First-principles data

crystal & symmetry & system & method & remark & surface energy [J/m2] \\
\hline
SnAl₃KP₄ & P6₃mc & (11-22) slab & r²SCAN+rVV10 & may be polar & 1.07 \\
ordered Hg₀.₅Zn₀.₅As₂ & P4₁ & (112) slab & r²SCAN+rVV10 & may be polar & 0.62 \\
PbLi₄Te₃ & R-3m & (0001) slab & r²SCAN+rVV10 & - & 0.34 \\
silicon phosphide & P-3m1 & (0001) slab & r2SCAN & - & 0.03 \\
Ga₂CdHg₃Mg₂Cu₂Te₁₀ & C2 & (010) slab & r²SCAN+rVV10 & - & 0.47 \\
BeSiP2 & C222 & (110) surface & r2SCAN & - & 1.26 \\
Pt4Ge3Sb2Te3 & R3 & (2-1-13) surface & r²SCAN+rVV10 & may be polar & 1.25 \\
Be₅MgN₄ & R3m & (10-11) slab & r2SCAN & may be polar & 1.77 \\
BiSb3Te6 & R3m & (11-20) surface & r²SCAN+rVV10 & - & 0.53 \\
(C2H6)(CH4)(HCl)2(PCl2F) & P1 & (100) surface & r²SCAN+rVV10 & - & 0.09 \\
CuGaGeSiAsP3 & P1 & (001) surface & r2SCAN & may be polar & 1.04 \\
RbKTiMoN4 & Pca21 & (100) surface & r2SCAN & - & 1.48 \\
Mo₂BiLu₃O₁₂ & P2₁/c & (100) slab & r²SCAN+U & - & 0.44 \\
GaZr2NbO8 & I-42m & (100) surface & r2SCAN & - & 1.32 \\
Li2InSb & Fm-3m & (211) surface & r²SCAN+rVV10 & perhaps lowered by a distortion & 0.44 \\
PdTl₄I₆ & P4/mnc & (212) slab & r²SCAN+rVV10 & - & 0.27 \\
Nb₁₂Ge₃Sb & Fm-3 & (201) slab & r2SCAN & - & 2.12 \\
calcium nitride & Ia-3 & (332) slab & r2SCAN & may be polar & 0.89 \\
Rh₃Bi₃O₁₁ & P-3m1 & (10-11) slab & r2SCAN & - & 0.90 \\
CsZr₄O₁₆As₃ & P-42m & (100) slab & r2SCAN & may be polar & 0.59 \\
Co3Sn3Ge3IrTe6 & R-3 & (10-11) surface, no spin & r2SCAN & may be polar & 0.71 \\
Bi2CoFeO6 & R3 & (02-21) surface & r2SCAN & - & 1.05 \\
TaRbN₂ & I-42d & (101) slab & r2SCAN & - & 1.51 \\
ZnSi₃P₂ & Cmc2₁ & (010) slab & r2SCAN & - & 0.78 \\
Fe3Rh & I4/mmm & (001) surface & r2SCAN & - & 2.39 \\
Cs₅SiBiAs₂ & P2₁/m & (10-1) slab & r2SCAN & perhaps lowered by a distortion & 0.10 \\
Ga₈CuSc₂ & P4/mmm & (113) slab & r2SCAN & - & 0.80 \\
ZnAs2Cl2 & R-3m & (0001) surface & r²SCAN+rVV10 & - & 0.11 \\
Ca3Al2N4 & C2/c & (100) surface & r2SCAN & - & 1.14 \\
zircon-type terbium chromate(V) & - & (310) slab & r²SCAN+rVV10 & - & 0.90 \\
Bi₂KRbO₆ & P4/mmm & (201) slab & r2SCAN & - & 0.81 \\
ordered Cd₀.₅Zn₀.₅As₂ & F222 & (100) slab & r²SCAN+rVV10 & - & 0.65 \\